Simulation summary

| Compound | Symmetry | System | Theory | Result | experimental value |
|---|---|---|---|---|---|
| LiNbO3-type MgTiO3 | - | -2% biaxial strain parallel to (0001) | GGA-PBEsol | calculated direct band gap 3.663 eV | unstrained MgTiO3 (geikielite, R-3): band gap 3.7 eV |
| MgCd3O4 | Pmmm | +3% biaxial strain in the (001) plane | HSE12s | calculated bandgap 1.49 eV | - |